AM05 gives the point defect Zn_Hg in Cu2HgSnS2Te2 [Fmm2, No. 42] (1 in 4) (remark: doubtful: it includes the strain energy of another functional's geometry) a substitution energy of -0.4 eV.
DFT-PBEsol predicts that the point defect Ag_Ir in TiIr2Al [I4/mmm, No. 139] (1 in 16) has a substitution energy of 2.2 eV.
mBEEF predicts that the point defect In_Sc in ScZrS [P4/nmm, No. 129] (1 in 8) (remark: doubtful: it includes the strain energy of another functional's geometry) has a substitution energy of 2.1 eV.
DFT-PBEsol predicts that the point defect Al_Zn in Sr4Zn [Pm-3m, No. 221] (1 in 8) has a substitution energy of 0.5 eV.
DFT (LDA) predicts that the point defect Sn_P (next to 4 In) in In2Al3P5 [I-4m2, No. 119] (1 in 25) (remark: doubtful: it includes the strain energy of another functional's geometry) has a substitution energy of 2.0 eV.
DFT (LDA) predicts that the point defect Al_Zn (site 4 of 4) in Cd2Zn4SSe5 [Cm, No. 8] (1 in 12) (remark: doubtful) has a substitution energy of 0.7 eV.
DFT-PBEsol gives the point defect Co_Ir in pyrite-type IrO2 (1 in 16) a substitution energy of -0.5 eV.
SevenNet-l3i5 (machine-learned potential) gives the point defect P_O (site 1 of 2) in BaRh4O8 [R-3m, No. 166] (1 in 16) a substitution energy of 2.8 eV.
HSE06+D3(BJ) predicts that the point defect Cl_S in In6Se5S [P3m1, No. 156] (1 in 4) (remark: doubtful: it includes the strain energy of another functional's geometry) has a substitution energy of 0.9 eV.
DFT-r2SCAN predicts that In substituting for Ag (6-fold site) in Zr3Ag3S8 [R-3m] (1 in 6) has a substitution energy of -2.6 eV.
DFT-HSE06 gives Pd substituting for Hf in cotunnite HfO2 [Pnma] (1 in 8) a substitution energy of 10.9 eV.
DFT-HSE06 predicts that Ga substituting for Ge (next to 4 Ir and 5 Ni) in IrNi3Ge2 [Pmc21] (1 in 8) has a substitution energy of -0.1 eV.
PET-OMat-S (machine-learned potential) gives Sc substituting for Ti in Hf2TiSiC4 [P3m1] (1 in 4) a substitution energy of 0.8 eV.
optB88-vdW predicts that the point defect Ge_Sn (4-fold site) in SrMg2Sn2 [Cmme, No. 67] (1 in 12) (remark: doubtful: it includes the strain energy of another functional's geometry) has a substitution energy of 0.0 eV.
DFT-PBEsol predicts that the point defect Pt_Rh in Ba2RuRhGe2 [P-4m2, No. 115] (1 in 4) has a substitution energy of -0.2 eV.
DFT-HSE06 predicts that the point defect Ge_As (next to 2 Al and 2 Ga) in Ga3AlAs4 [P-4m2, No. 115] (1 in 16) (remark: doubtful: it includes the strain energy of another functional's geometry) has a substitution energy of 2.0 eV.
vdW-DF-cx predicts that the point defect Ga_Mn (next to 4 Co and 4 Mn) in Mn2CoAl [F-43m, No. 216] (1 in 16) (remark: doubtful: it includes the strain energy of another functional's geometry) has a substitution energy of -1.1 eV.
DFT-HSE06 gives the point defect Hg_Ga (site 2 of 2) in CdGa4O7 [C2/c, No. 15] (1 in 8) (remark: doubtful: it includes the strain energy of another functional's geometry) a substitution energy of 6.7 eV.
PET-OMat-S (machine-learned potential) gives the point defect W_Zn in β-NaFeO2-type ZnGeN2 (1 in 8) a substitution energy of 4.5 eV.
DFT-HSE06 predicts that the point defect Pd_Ru in RuAl2 [I4/mmm, No. 139] (1 in 16) has a substitution energy of 1.1 eV.
r²SCAN+rVV10 gives the point defect S_As in In3AlN3As [P3m1, No. 156] (1 in 4) a substitution energy of -1.7 eV.
optB88-vdW gives the point defect Sc_Zr (13-fold site) in Co2Zr3Si4 [C2/m, No. 12] (1 in 9) (remark: doubtful: it includes the strain energy of another functional's geometry) a substitution energy of -0.1 eV.
vdW-DF2 predicts that the point defect Pb_Sb in Nb3Sb2Te5 [I-43m, No. 217] (1 in 8) has a substitution energy of 0.8 eV.
optPBE-vdW gives Hg substituting for Zn (next to 3 S and 1 Te) in Zn4SSeTe2 [R3m] (1 in 16) a substitution energy of 1.0 eV.
DFT-PBEsol predicts that the point defect As_Sb in Y4SiSb2 [I-42d, No. 122] (1 in 8) has a substitution energy of -0.5 eV.
PET-OMat-S (machine-learned potential) predicts that the point defect Ag_In (site 1 of 2) in Au4In3Sb [I4/mmm, No. 139] (1 in 12) has a substitution energy of 0.7 eV.
DFT-HSE06 predicts that Ni substituting for Zn in Nb2ZnAl3 [P63/mmc] (1 in 6) has a substitution energy of -1.8 eV.
DFT (LDA) gives the point defect Hg_In (site 1 of 3) in In5Al2As7 [I-4m2, No. 119] (1 in 10) (remark: doubtful: it includes the strain energy of another functional's geometry) a substitution energy of 1.1 eV.
DFT-r2SCAN predicts that the point defect Cd_Sb in CaFe4Sb12 skutterudite (1 in 24) (remark: doubtful: the cells may be in different spin or electronic states, so their differences needn't come from the stated change) has a substitution energy of 0.9 eV.
DFT-HSE06 gives the point defect Hf_Ti (3-fold site) in Ti2W2C3 [R3m, No. 160] (1 in 8) a substitution energy of 0.3 eV.
DFT-r2SCAN gives the point defect Zn_Al in In2AlBP4 [Amm2, No. 38] (1 in 4) a substitution energy of 1.3 eV.
MACE-MPA-0 (machine-learned potential) gives Nb substituting for Re (site 1 of 2) in MoReS2Te2 [P3m1] (1 in 6) (remark: doubtful: it includes the strain energy of another functional's geometry) a substitution energy of -2.3 eV.